Calculated properties

Q: What does HSE06 on r²SCAN geometries give for a Zn atom (neighbours O at 1.96, 1.98, 2.02 and 2.02 Å; nearest metal Zn at 3.08 Å; 4.09 Å from the defect) at an O vacancy holding one H (charge 0; as H on metal; the missing O was bonded to 2 In and 1 Ga; nearest metals Ga at 1.8 Å, In at 2.0 Å, In at 3.0 Å, Zn at 3.1 Å and In at 3.8 Å) in low-density amorphous InGaZnO₄ (4.75 g/cm³) (remark: not checked against measurements; a learned potential made the glass; the isotropic part lacks core polarization; this form is never the stable one in HSE06)?
A: The zinc-67 isotropic hyperfine constant is 3.6 MHz, the smallest-magnitude principal value of the ⁶⁷Zn hyperfine tensor is 2.3 MHz, the ⁶⁷Zn hyperfine coupling Ayy (intermediate-magnitude principal value) is 3.0 MHz and the principal ⁶⁷Zn hyperfine coupling constant of largest magnitude is 5.4 MHz.

Q: What does r²SCAN give for a Zn atom (neighbours O at 1.88, 1.90 and 2.08 Å; H at 1.76 Å; nearest metal Zn at 2.69 Å; 1.76 Å from the defect) at an O vacancy holding two H (charge +1; as two H on metals; the missing O was bonded to 4 Zn; nearest metals Zn at 1.8 Å, Zn at 2.1 Å, Zn at 2.5 Å, Zn at 2.8 Å and Ga at 3.4 Å) in amorphous In-Ga-Zn-O (In:Ga:Zn = 1:3:6) (remark: a learned potential made the glass; the structure isn't a minimum in HSE06; the isotropic part lacks core polarization; this form is never the stable one in HSE06)?
A: The zinc-67 isotropic hyperfine constant is -22.2 MHz, the smallest-magnitude principal value of the ⁶⁷Zn hyperfine tensor is -13.8 MHz, the ⁶⁷Zn hyperfine coupling Ayy (intermediate-magnitude principal value) is -22.3 MHz and the principal ⁶⁷Zn hyperfine coupling constant of largest magnitude is -30.4 MHz.